Simulation summary

| Crystal | Case | Theory | Remark | Molecular adsorption energy (negative if bound) [eV] |
|---|---|---|---|---|
| bare copper(111) | RuO4 adsorbed on a full inhibitor layer of 2,2,6,6-tetramethyl-3,5-heptanedione (enol) (bound by Hthd → C11H19O2* + ½ H2; 1.3 per nm²), slab cell with a surface area of 1.48 nm² | rev-vdW-DF2//r²SCAN+rVV10 | not checked against measurements; the inhibitors move aside, over an unknown barrier | -2.99 |